Simulation summary

Cu2SnTeS2 (space group No. 9) by PBEsol => ρ_calc 5.505 g/cm³, average nearest-neighbour interatomic distance 2.359 Å, lattice parameter along the a axis 6.856 Å, b-axis length 11.91 Å, c-axis length 6.856 Å, angle β between the conventional lattice vectors a and c 109.5 degrees